Simulation summary

Within r2SCAN, ScHfNb2C4 in R-3m is found to have a bulk modulus B0 of 256 GPa.
Within r2SCAN, ZrNiSi in Pnma is found to have a bulk modulus B0 of 173 GPa.